Calculated properties

* initially unpassivated rhodium (100) surface with bromine adsorbed to an areal density of 10.5 atoms/nm², 1.15 nm² cell: rev-vdW-DF2//r²SCAN+rVV10 (remark: a rebuilt layer, which a real surface needn't reach; r2SCAN+rVV10 missed its lab check on level shifts; r2SCAN+rVV10's magnetism here may be an artefact) work function 6.22 eV, work function change relative to the unmodified surface 0.84 eV